formula; symmetry; system; functional; remark; result; experimental value
half-Heusler TiNiSi; -; -; GGA-PBE; -; "elastic modulus C44 102.5 GPa; ν_VRH 0.253; longitudinal sound speed in the polycrystalline material 7.366 km/s; polycrystalline shear wave velocity 4.238 km/s; θD from elastic constants 575.5 K"; -
Au2CuSn3 (11-20); No. 167; film 3.7 angstroms in thickness; GGA-PBEsol; -; "average nearest-neighbor distance ⟨dNN⟩ 2.622 angstrom; vertical distance between the film's topmost and bottommost nuclei 2.140 angstrom; shortest interatomic distance 2.606 angstrom"; -
wurtzite AlN (10-10); No. 186; film 13.5 angstroms in thickness; PBE+D3(BJ); -; ionization potential 5.70 eV; AlN (P63mc): ionisation energy 9.5 eV (air-exposed epitaxial film, unchanged after sputter and anneal, synchrotron ARUPS)
CdHgSTe; R3m; (11-20) surface, 6.5 Å film; r2SCAN meta-GGA; -; surface formation energy 0.22 J/m2; -
Fe2Ni3Al5; C2/m; (010) surface, 4.0 Å film; GGA-PBE; doubtful; density of electronic states g(E) within roughly 0.2 eV on either side of the Fermi level 1.331 states/eV per atom; -
CuPt-ordered In0.5Ga0.5Sb; -; neutral Ga on the Sb site (next to 1 Ga and 3 In), 28-atom supercell, elemental reference states; GGA-PBE; -; defect formation energy 1.13 eV; -
beta-Ta2N; -; -; GGA-PBE; -; B0 283 GPa; Ta2N (phase not stated): bulk modulus 360 GPa
Ga2Al3Sb5; Cm; -; GGA-PBE; -; ΔEf -0.16 eV/atom; -